According to r2SCAN-D4//ωB97X-D3(BJ), the gas-phase reaction MoO2Br2 + Si(OH)2(OSiH3)2 → MoO(OSi(OH)(OSiH3)2)(OH)Br2 (second reactant: a molecular model of a geminal silanol; surface modeled: silica) (remark: not checked against measurements) has a 298 K reaction enthalpy of -34.1 kJ mol⁻¹.

At the RPBE//PBE0-D3(BJ) level, the gas-phase reaction cyclo[C(CH3)(SiI3)CHCHCHCH] → MeCp + SiI3 (remark: not checked against measurements) shows a ΔH_298K of reaction of 168.2 kJ mol⁻¹.

At the PBE0-D3(BJ) level, the gas-phase reaction TeHMe → Te + CH4 (remark: not checked against measurements; spin-orbit coupling is treated only roughly) shows a ΔH_298K for the reaction of 66.2 kJ mol⁻¹ and an entropy of reaction, ΔS_rxn (T = 298 K, P = 1 bar) of 90 J/(mol K).

According to ωB97M(2)//PBE0-D3(BJ), the gas-phase reaction GaH2F → GaH + HF (remark: not checked against measurements) has a ΔH_298K for the reaction of 160.5 kJ mol⁻¹.